Calculated properties

hydroxylated m-HfO₂(1̄11) surface (OH coverage: 2.3 nm⁻² terminal, 2.3 nm⁻² bridging), band of the bend of OH bonded to two Hf (mixed with the W-O stretch of O bonded to W; the highest in wavenumber of 4 such; one mode per cell) at the reacting site after the step O-H* + WF6 → O-WF5* + HF, cell area 1.3 nm² by DFT-PBEsol (remark: not checked against measurements; the product may have lower forms) => per-cell infrared absorption intensity for light polarized normal to the surface 0.9 km/mol